Simulation summary

Crystal, Case, Functional, Remark, Result
amorphous In-Ga oxide (In:Ga = 1:5), "O atom (neighbours Ga at 1.95 Å (which has 4 O), Ga at 1.98 Å (5 O), Ga at 2.01 Å (5 O), Ga at 2.27 Å (5 O); 3.87 Å from the defect) at an O vacancy (charge +2; the missing O was bonded to 1 In and 2 Ga; nearest metals Ga at 2.4 Å, Ga at 2.6 Å, In at 2.6 Å, In at 3.0 Å and Ga at 3.1 Å)", r2SCAN ΔSCF, "not checked against measurements; a learned potential made the glass; includes a lasting rearrangement of the glass; without the cell's charged background, about 0.2 eV higher per unit of positive charge", core-level O 1s binding-energy shift (relative to its element's mean in the defect-free film) -0.05 eV
HfSiO4/Si(001), O atom (bonded to 1 Si at 1.62 Å and 2 Hf at 2.21 to 2.30 Å; 2.2 Å from the defect's centre; 5.3 Å into the amorphous HfSiO4 from the interface) at an O vacancy (charge 0; 5.7 Å into the amorphous HfSiO4 from the interface) in a stack, HSE06 ΔSCF, atoms' shifts narrowly missed their lab check; one small model of the interface, core-level O 1s binding-energy shift (relative to the same atom without the defect) 0.04 eV
non-crystalline SiO2 carrying 4.1 OH per nm² of surface, "O atom (in C2H7O3Si; bonded to H and Si; donating an H bond to O) of the adsorbed product of the step O-Si(OMe)3* + H2O → O-Si(OH)(OMe)2* + MeOH (earlier: Si(OMe)4 binds at O-H and loses OMe as MeOH), coverage 0.69 per nm²", r2SCAN ΔSCF on r2SCAN+rVV10 geometries, "not checked against measurements; one small patch, and a learned potential made the glass; the surface is metastable, as it has a lower form; the product may have lower forms", core-level O 1s binding-energy shift (relative to O bonded to 2 H in gaseous H2O) -1.90 eV; initial-state part of the O 1s shift (relative to O bonded to 2 H in gaseous H2O) 0.12 eV; final-state (screening) part of the O 1s shift (relative to O bonded to 2 H in gaseous H2O) -2.02 eV
bixbyite In2O3, "interstitial O neighboring a Mo dopant on an In site, charge +3, on the In site with 6 O at 2.13 to 2.23 Å, atom: O with 1 O at 1.46 Å, 1 Mo at 2.01 Å and 1 In at 2.23 Å, part of the defect", PBEsol ΔSCF on r2SCAN geometries, such values missed their lab check, core-level O 1s binding-energy shift (relative to the perfect crystal) 3.63 eV